AlGdO₃ perovskite, neutral Gd monovacancy, Gd-rich chemical potentials
functional: DFT-r2SCAN
formation energy without structural relaxation: 14.71 eV
variation of the total magnetic moment: 10 μB